Formula & Symmetry & Theory & Volume [Å³ per atom] \\
\hline
copper oxyselenite (Cu2O(SeO3)) & P4_1, tetragonal & r²SCAN+U & 12.1 \\
Mn2Cr3O10 (manganese chromium oxide) & P4_2/mnm, tetragonal & r²SCAN+U & 9.4 \\
In2W2O5 & Immm & r2SCAN & 14.4 \\
Na3MoN3 & Pc & SCAN & 15.4 \\
La2Be2ZrO7 (lanthanum beryllium zirconium oxide) & P-42_1m, tetragonal & r2SCAN & 13.0 \\
Cr2CuAs2 (chromium copper arsenide) & Cmcm, orthorhombic & r²SCAN+rVV10 & 15.3 \\
La5Ni2As (lanthanum nickel arsenide) & Pna2_1, orthorhombic & r2SCAN & 27.3 \\
intermetallic CoNi & Pmma, orthorhombic & r2SCAN & 10.6 \\
Ni3Al3Ge4 (nickel aluminum germanide) & Im-3m, cubic & r2SCAN & 14.7 \\
TiGe3 (titanium germanide) & P2_1/m, monoclinic & r2SCAN & 19.2 \\
Ca4SnO5 (calcium tin oxide) & P2_1/m, monoclinic & r2SCAN & 15.1 \\
TaSiN3 & Pc, monoclinic & r2SCAN & 11.8 \\
K2Cu4Fe2S5 (potassium copper iron sulfide) & I4/mmm, tetragonal & PBEsol & 16.5 \\
ScNb3C3 (scandium niobium carbide) & P4_2/mnm, tetragonal & r2SCAN & 13.2 \\
Ba2AgC & R-3m & r2SCAN & 39.3 \\
LiAg2VO4 (lithium silver vanadium oxide) & Pmn2_1, orthorhombic & r2SCAN & 13.2 \\
ScB3S6 & P321, trigonal & r²SCAN+rVV10 & 22.5 \\
MgFe3CuAs4 (magnesium iron copper arsenide) & P-43m, cubic & r2SCAN & 20.7 \\
Cu5ScO4 (copper scandium oxide) & P2_1/c, monoclinic & r2SCAN & 12.2 \\
NaSc2Ti2VN6 & P-3m1 & PBEsol & 10.2 \\
Sr3La2Sb4 (strontium lanthanum antimonide) & P2_1, monoclinic & r2SCAN & 35.4 \\
Zn2OS & P3, trigonal & r²SCAN+rVV10 & 15.4 \\
Sn2C (tin carbide) & Pmma, orthorhombic & r2SCAN & 28.9 \\
MnScN2 (manganese scandium nitride) & P-4b2, tetragonal & r2SCAN & 10.5 \\
CoVMoN4 & P4122 & r2SCAN & 9.8 \\
W2Al4Si (tungsten aluminum silicide) & C2/m, monoclinic & r2SCAN & 14.5 \\
intermetallic BaCo4Pt2 & P-3, trigonal & r2SCAN & 17.4 \\
BaAlO2(O2) & C222_1, orthorhombic & r2SCAN & 14.3 \\
TaBF8 & P-1, triclinic & r²SCAN+rVV10 & 12.8 \\
Bi2ZnFeTe5 (bismuth zinc iron telluride) & P-3m1, trigonal & r²SCAN+rVV10 & 30.6 \\
BiCu2InTe4 (bismuth copper indium telluride) & C2/m, monoclinic & r²SCAN+rVV10 & 29.5 \\
CuAsF5 & P2_1, monoclinic & r²SCAN+rVV10 & 13.5 \\